[DFT (PBEsol)] rhombohedral SrAl2Zn2Ga2 (space group R-3m) (remark: without LO-TO splitting): highest optical phonon frequency at Γ = 258 cm⁻¹
[MACE-MPA-0+D3(BJ) (machine-learned potential)] monoclinic SnPtS3Se (space group Cm), under uniaxial strain of +3% in the [001] direction (remark: without LO-TO splitting): highest optical phonon frequency at Γ = 324 cm⁻¹
[MACE-MPA-0 (machine-learned potential)] cubic RbMgRhH6 (space group F-43m) (remark: without LO-TO splitting): highest optical phonon frequency at Γ = 1878 cm⁻¹
[DFT (r2SCAN)] spinel cadmium indium oxide, (111) biaxial strain, ε = +1.2% (remark: without LO-TO splitting): highest optical phonon frequency at Γ = 590 cm⁻¹
[PET-MAD-S 1.6 (machine-learned potential)] Ag8SF6 (space group R-3), +1.5% biaxial strain in the (10-10) plane (remark: without LO-TO splitting): highest optical phonon frequency at Γ = 349 cm⁻¹
[DFT (r2SCAN)] Rh (space group P63/mmc) (remark: without LO-TO splitting): highest optical phonon frequency at Γ = 246 cm⁻¹
[HSE06+D3] orthorhombic LiC2N3 (space group Cmcm) (remark: without LO-TO splitting): highest optical phonon frequency at Γ = 2448 cm⁻¹
[hybrid DFT (HSE06)] orthorhombic CaAuCu (space group Imm2) (remark: without LO-TO splitting): highest optical phonon frequency at Γ = 201 cm⁻¹